Simulation summary

Q: What does PBEsol give for Sn₄S₃Te (#65) (at 2 GPa)?
A: The volume per atom is 24.5 Å3/atom.

Q: What does SevenNet-0 (machine-learned potential) give for MnNiAl₂ (#123)?
A: The heat of formation is -0.49 eV/atom.

Q: What does MACE-MPA-0 (machine-learned potential) give for Pt₂Ni₃In₄ (#156)?
A: The heat of formation is -0.25 eV/atom.

Task: estimate the HSE06 result for MgAg₂SiTeSe₃ (#8) (ordered Cm structure with 67% unlike-atom pairs).
Answer: computed energy gap 1.56 eV

Task: estimate the PBEsol result for TiBi (#194) (initially P63/mmc).
Answer: heat of formation -0.11 eV/atom

Q: What does MACE-MPA-0 (machine-learned potential) give for InGaAl₁₀N₁₀As₂ (#1)?
A: The volume per atom is 12.8 Å3/atom.

Q: What does PBEsol give for Sr₂Pb₂Mg₂P₂BiSb (#8)?
A: The volume per atom is 28.3 Å3/atom.

Task: estimate the r²SCAN result for GaBSb₂ (#160).
Answer: density of electronic states g(E) within roughly 0.2 eV on either side of the Fermi level 0.031 states/eV per atom, Hill shear modulus 47.62 GPa, Young's modulus E in the Hill approximation 116.4 GPa, second-order elastic constant C11 133.1 GPa, second-order elastic constant C12 35.52 GPa and second-order elastic constant C13 31.85 GPa

Q: What does MACE-MPA-0 (machine-learned potential) give for CaHfPb2O6 (P4mm)?
A: The heat of formation is -2.23 eV/atom.

Task: estimate the r2SCAN+D4 result for BNH₂ (#96) (at 1 GPa).
Answer: electron effective mass m* 1.52 mₑ

Task: estimate the vdW-DF2 result for CaZnO₂ (#59) (biaxial ε_∥ = -1.2%, (001) plane).
Answer: electron effective mass m* 0.34 mₑ

Task: estimate the rSCAN result for PdS₂Br₆ (#2) (keeping the PdSe₂Br₆ lattice).
Answer: computed energy gap 1.46 eV

Q: What does HISS give for Ce3Ni2B2N3 (I4/mmm) (-1% biaxial strain in the (001) plane)?
A: The density of electronic states g(E) within roughly 0.2 eV on either side of the Fermi level is 0.482 states/eV per atom.

Task: estimate the SevenNet-0 (machine-learned potential) result for LiAu₂ (#227).
Answer: volume per atom 19.8 Å3/atom

Q: What does HSE06 give for InSnAs (I4mm) (remark: doubtful: it includes the strain energy of another functional's geometry)?
A: The heat of formation is 0.11 eV/atom.

Task: estimate the PET-OMat-S (machine-learned potential) result for Ti3VRh4 (I4/mmm).
Answer: lowest optical phonon frequency at Γ (imaginary shown as negative) -83.81 1/cm